Computed values

* baddeleyite-type hafnium oxide, lanthanum atom occupying a hafnium lattice site paired with an indium atom occupying a hafnium lattice site, charge -1, spin 1/2, about C1 symmetry, nucleus: O with 3 Hf at 2.05 to 2.13 Å, 2.74 Å from the atom with the most spin: DFT-HSE06 (remark: this charge is never the stable one) principal ¹⁷O hyperfine value (smallest in size) -0.73 MHz, principal ¹⁷O hyperfine value (middle in size) -0.84 MHz, principal ¹⁷O hyperfine value (largest in size) -11.1 MHz, core-polarization part of the isotropic ¹⁷O hyperfine coupling 2.70 MHz
* theta-alumina in No. 12, hafnium atom occupying an aluminum lattice site paired with a fluorine atom occupying an oxygen lattice site, charge -1, spin 1/2, on the O site with 3 Al at a mean 1.83 Å and the Al site with 6 O at a mean 1.93 Å, about C1 symmetry, nucleus: O with 3 Al at 1.76 to 1.81 Å, 3.26 Å from the atom with the most spin: DFT-HSE06 principal ¹⁷O hyperfine value (smallest in size) -37.3 MHz, principal ¹⁷O hyperfine value (middle in size) -37.9 MHz, principal ¹⁷O hyperfine value (largest in size) -57.9 MHz, core-polarization part of the isotropic ¹⁷O hyperfine coupling 4.47 MHz